According to r²SCAN+rVV10, a single Bi atom adsorbed on graphene (no reaction with the surface) (remark: this method missed its lab check) has an Eb = E_slab + E_atom − E_slab+atom of 0.18 eV.

At the r²SCAN+rVV10 on rescaled rev-vdW-DF2 geometries level, W(100) with one W atom 3.1 Å below the surface replaced by Mo (remark: the same calculation in rev-vdW-DF2 missed its lab check on pure metals) shows a substitution energy of Mo for W relative to bulk Mo and bulk W of -0.03 eV and a ΔE_seg (this site minus the equivalent site at 4.6 Å depth) of 0.02 eV.

According to r²SCAN on r²SCAN+rVV10 geometries, the reaction Si-C + HF → Si-F + H-C of one molecule with one Si-C bond in amorphous SiCN:H dielectric whose H atomic fraction is 39% (represented by Si36N22C28H54) (local environment of one typical 1.91 Å bond: 1 N and 3 C around the attacked Si, 4 Si around the leaving C, whose remaining bonds make 99°, 102° and 108° with that bond) (remark: the same calculation in r2SCAN+rVV10 missed its lab check on reaction energies; the glass is a bond-switching model) has a reaction energy relative to the gas-phase molecule and the pristine glass (negative = exothermic) of -0.44 eV.

According to HSE06 on r²SCAN+rVV10 geometries, bilayer PtSe2 (antiparallel, AbC AcB stacking) (under a normal load of 2 GPa, stacking sequence read from the bottom, uppercase = anion) (remark: not checked against measurements) has a VBM relative to the vacuum level above (at 0.21 of the way from Γ to K) of -5.349 eV, a layer-projected weight of the valence band maximum (VBM) on layer 1 from the bottom of 52 %, a layer-projected weight of the valence band maximum (VBM) on layer 2 from the bottom of 48 %, a CBM energy vs. the upper vacuum level (at 0.50 of Γ→M) of -4.334 eV, a layer 1 contribution to the CBM (layers counted from the bottom) of 45 % and a layer 2 contribution to the CBM (layers counted from the bottom) of 55 %.

At the RPBE//rev-vdW-DF2 level, the bond scission of adsorbed BHN(CH3)2 that gives BN(CH3)2* and H* on molybdenum (321) shows an activation barrier relative to the adsorbed reactant of 0.16 eV.

At the RPBE//rev-vdW-DF2 level, the reaction Mo(HF)(NH)F* → Mo(NH)F* + HF* on Mo/N-terminated β-Mo2N(001) (remark: this method puts whole depositions too far uphill) shows a reaction energy with each species adsorbed separately of 0.03 eV.

At the transition-state theory on rev-vdW-DF2//r²SCAN+rVV10 (no better than guessing on published processes) level, the initial uptake of MoO2Cl2 after the inhibitor butylphosphonic acid (100 Pa; a layer with a one-molecule gap in each cell wherever it stays) on bare Mo(110) versus amorphous HfO2 with 6.7 OH per nm² (precursor at 10 Pa) (remark: this method missed its lab check on sticking probabilities; first steps on ideal surfaces, not a film's selectivity; one patch of a glass that a learned potential made; the limits are for a further step that takes 1 s or no time; this approach missed its lab check on selectivity; uptake on HfO2 is rough) shows a log10 uptake-rate ratio, Mo(110) over HfO2, at 250 °C (lower bound) of -13.1 and an upper limit of log10 of the uptake rate on Mo(110) over that on HfO2 at 250 °C of -9.2.

At the r2SCAN meta-GGA level, a Si dangling bond (backed by three Si, a model of the Pb1 centre) with added F near the interface of SiO2 on (001)-oriented Si (structure model 3) (in the silicon, 1.1 Å away from interface 1) (remark: one site in one model; the site was built around H, so may be tight; a lower structure may be missing; not checked against measurements) shows a binding energy Eb referenced to an isolated F atom, positive for a bound state, with the defect charge unchanged at 0 of 5.50 eV, a dissociation energy to release a free F atom with the Fermi level at the VBM of Si (positive if bound) of 5.50 eV, a binding energy Eb with respect to a free F atom (EF at Si mid-gap, Eb > 0 if bound) of 5.50 eV and a binding energy referenced to a single F atom in vacuum (n-type limit with EF at the Si CBM, positive for exothermic binding) of 5.50 eV.

At the LAK on r²SCAN geometries level, an O atom (bonded to 1 Ga and 2 Zn; 3.93 Å from the defect) at an O vacancy holding one H (charge -1; as H on metal; the missing O was bonded to 1 Ga and 2 Zn; nearest metals Ga at 1.5 Å, Zn at 1.7 Å, Zn at 1.8 Å, Zn at 2.7 Å and Ga at 3.3 Å) in a-InGaZnO (In:Ga:Zn = 1:3:6) (remark: such values missed their lab check; a learned potential made the glass; metals trap two of the electrons, and in HSE06 such forms are almost never as stable as charge +1) shows a ¹⁷O QCC (C_Q) of 5.16 MHz.

According to RPBE, O at 3.2 atoms per nm² sandwiched by CsCl-type RhAl(110) on either side (bottom-up layer sequence, 0° between close-packed rows) (remark: the same calculation in r2SCAN missed its lab check; an idealized interface; the parted faces rebuild) has a work of separation along the weakest cleavage plane of 2.48 J/m^2.

At the B3LYP-D4/C-PCM with no outer waters level, [VF2(H2O)4]+ in aqueous media (six-coordinate octahedral, total spin 1) shows a minimum vanadium-to-fluorine bond distance of 1.830 Å, a maximum V–F bond length of 1.835 Å, a shortest V–O(aqua) bond length of 2.081 Å and a longest V–O(aqua) distance of 2.134 Å.

At the PBE0-D3(BJ)//ωB97X-D3(BJ) level, the gas-phase dissociative ionization e⁻ + Cu(acac)(NCMe) → Cu(NCMe) + acac⁺ (rearranged) + 2 e⁻ (NCMe: acetonitrile, acac: acetylacetonato) (remark: not checked against measurements) shows a 0 K thermochemical threshold energy of 12.45 eV.